Calculations on AlCl(ads) on Cu(111) with rev-vdW-DF2 (remark: this method missed its lab check on binding energies) yield a harmonic ΔG_ads at 200 °C, 10 Pa of -0.98 eV, a harmonic ΔG_ads at 300 °C, 10 Pa of -0.76 eV and a harmonic ΔG_ads at 400 °C, 10 Pa of -0.53 eV.

With r²SCAN+rVV10//rev-vdW-DF2, we obtain for H2O adsorbed on the Al/Ir-terminated IrAl(110) surface (remark: the same calculation in rev-vdW-DF2 missed its lab check on binding energies) a harmonic ΔG_ads at 200 °C, 10 Pa of 0.41 eV, a harmonic ΔG_ads at 300 °C, 10 Pa of 0.62 eV and a harmonic ΔG_ads at 400 °C, 10 Pa of 0.84 eV.

With optB88-vdW//rev-vdW-DF2, we obtain for AlCpI2 adsorbed on Al/Co-terminated CoAl(110) (remark: the same calculation in rev-vdW-DF2 missed its lab check on binding energies; a bond is so stretched that an adsorbate may be little more than its pieces; close to its periodic image, so may depend on the cell's size) a harmonic ΔG_ads at 200 °C, 10 Pa of -2.41 eV, a harmonic ΔG_ads at 300 °C, 10 Pa of -2.09 eV and a harmonic ΔG_ads at 400 °C, 10 Pa of -1.77 eV.

With RPBE//rev-vdW-DF2, we obtain for CH3CCH on Al-terminated RuAl(100) (remark: the same calculation in rev-vdW-DF2 missed its lab check on binding energies; the program warned about an electronic state) a harmonic ΔG_ads at 200 °C, 10 Pa of 0.09 eV, a harmonic ΔG_ads at 300 °C, 10 Pa of 0.35 eV and a harmonic ΔG_ads at 400 °C, 10 Pa of 0.60 eV.

With RPBE//rev-vdW-DF2, we obtain for SiH3Br(ads) on Mo(110) (remark: the same calculation in rev-vdW-DF2 missed its lab check on binding energies; some starts fell apart, so it may be short-lived) a harmonic ΔG_ads at 200 °C, 10 Pa of -0.65 eV, a harmonic ΔG_ads at 300 °C, 10 Pa of -0.40 eV and a harmonic ΔG_ads at 400 °C, 10 Pa of -0.15 eV.

With r²SCAN+rVV10//rev-vdW-DF2, we obtain for Al(Me-amd)(CH3)2 adsorption on the Al/Ni-terminated (110) surface of NiAl (Me-amd: N,N'-dimethylacetamidinate) (remark: the same calculation in rev-vdW-DF2 missed its lab check on binding energies) a harmonic ΔG_ads at 200 °C, 10 Pa of 0.16 eV, a harmonic ΔG_ads at 300 °C, 10 Pa of 0.50 eV and a harmonic ΔG_ads at 400 °C, 10 Pa of 0.84 eV.

With r²SCAN+rVV10//rev-vdW-DF2, we obtain for SiCl2I2 on Si-terminated NbSi2(10-12) (remark: the same calculation in rev-vdW-DF2 missed its lab check on binding energies) a harmonic ΔG_ads at 200 °C, 10 Pa of 0.65 eV, a harmonic ΔG_ads at 300 °C, 10 Pa of 0.92 eV and a harmonic ΔG_ads at 400 °C, 10 Pa of 1.18 eV.

With rev-vdW-DF2, we obtain for CH3Cl adsorbed on Si-terminated C49-TiSi2(021) (axes a < c < b) (remark: this method missed its lab check on binding energies) a harmonic ΔG_ads at 200 °C, 10 Pa of 0.72 eV, a harmonic ΔG_ads at 300 °C, 10 Pa of 0.91 eV and a harmonic ΔG_ads at 400 °C, 10 Pa of 1.10 eV.